Calculated properties

## trigonal In2AlAsSb2 (P3m1, trigonal)
vdW-DF2 results
remark: doubtful
mean density of states in a window of roughly ±0.4 eV centred on E_F: 0.056 states/eV per atom

## monoclinic Ga3Al2P4As(010) surface (Cm, monoclinic), film thickness 7.8 Å
PBEsol results
average nearest-neighbor distance ⟨d_NN⟩: 2.343 angstrom
film thickness (nucleus to nucleus): 6.460 angstrom
shortest interatomic distance: 2.318 angstrom

## InAlN2 (Pmc21), Cd substituting for In, under +0.8% of biaxial strain in the (001) plane (on the ordered crystal's own axes), 1 in 8
r²SCAN results
total magnetic moment per cell: 0.994 μ_B
maximum atom-resolved spin moment: 0.123 μ_B

## K2PdCl4 (P4/mmm), neutral K vacancy, 28-atom cell
PBEsol results
total magnetic moment per cell: 1 μ_B
maximum atom-resolved spin moment: 0.122 μ_B

## orthorhombic SbAsTa2O8 (Pnn2, orthorhombic)
PBE results
orientationally averaged effective hole mass (harmonic average): 3.245 mₑ

## trigonal SnSi2Ge3 (P3m1, trigonal), neutral silicon-on-germanium antisite defect (Si_Ge) (site 4 of 6), calculated in a cell of 48 atoms
B3LYP results
calculated width of the largest electronic gap close to E_F: 0.290 eV
calculated ε(lowest unoccupied) − ε(highest occupied): 0.290 eV

## cubic ZnPb (Pm-3m, cubic), cadmium dopant on a zinc site (Cd_Zn), 1/16 substitution
AM05 results
mean density of states in a window of roughly ±0.4 eV centred on E_F: 0.456 states/eV per atom

## monoclinic ZrTi2PtSi4 (Pm, monoclinic), germanium dopant on a silicon site (Ge_Si) (site 1 of 4), 1/16 substitution
optB88-vdW results
mean density of states in a window of roughly ±0.4 eV centred on E_F: 0.593 states/eV per atom

## monoclinic GeSi2N4(010) surface (P2_1/m, monoclinic), film thickness 5.9 Å
r²SCAN results
E_vac − E_VBM: 6.43 eV

## rhombohedral Zr6CN3 (R3, rhombohedral)
r²SCAN results
remark: doubtful
mean density of states in a window of roughly ±0.4 eV centred on E_F: 0.520 states/eV per atom

## tetragonal Li2Mg3As2S (P4/mmm, tetragonal), germanium dopant on an arsenic site (Ge_As), 1/8 substitution
AM05 results
remark: doubtful: it includes the strain energy of another functional's geometry
substitutional energy: 1.43 eV

## HfZrN2 (P4/mmm), (110) surface, 11.3 Å film
rVV10 results
mean density of states in a window of roughly ±0.2 eV centred on E_F: 0.356 states/eV per atom

## quartz (SiO2) (P3_121, trigonal), (0001) face, film thickness 5.5 Å
PBEsol results
average nearest-neighbor distance ⟨d_NN⟩: 1.578 angstrom
film thickness (nucleus to nucleus): 4.478 angstrom
shortest interatomic distance: 1.525 angstrom

## cubic ordered GaSb0.75As0.25 (P-43m, cubic)
PBE results
remark: doubtful: it includes the strain energy of another functional's geometry
GaAs–GaSb mixing energy (F-43m endmembers as reference): 19.48 meV atom⁻¹

## orthorhombic Zn3SSe2(100) surface (Cmc2_1, orthorhombic), film thickness 11.7 Å
PBEsol results
electron affinity (EA): 3.79 eV

## MgZn2Te3 (P3m1), (11-20) surface, 4.4 Å film
PBE results
remark: doubtful: it includes the strain energy of another functional's geometry
γ_surf: 0.26 J m⁻²

## monoclinic Si5C3(010) surface (Cm, monoclinic), film thickness 4.8 Å
vdW-DF-C09 results
electron work function: 4.66 eV

## orthorhombic In3NPAs (Imm2, orthorhombic)
SevenNet-0 (machine-learned potential) results
Debye temperature from elastic wave velocities: 213.6 K

## Li2ClF (P4/mmm), (110) surface, 21.2 Å film
r2SCAN+D3(BJ) results
E_vac − E_VBM: 7.92 eV

## Al3PAsSb (Cm)
PBEsol results
average volume per atom: 23.9 Å³ per atom

## hexagonal Laves phase CaMg2
PBEsol results
remark: doubtful
mean density of states in a window of roughly ±0.4 eV centred on E_F: 0.729 states/eV per atom

## monoclinic CoNiSi4 (C2/m, monoclinic)
SevenNet-0 (machine-learned potential) results
ΔE_f: -0.44 eV atom⁻¹

## Na2Te (Pnma), As substituting for Te, 1 in 8
PET-OMat-S (machine-learned potential) results
substitutional energy: 2.23 eV

## hexagonal ordered NiSe0.5S0.5(11-20) surface (P-6m2, hexagonal), film thickness 3.6 Å
SevenNet-0 (machine-learned potential) results
γ_surf: 0.00 J m⁻²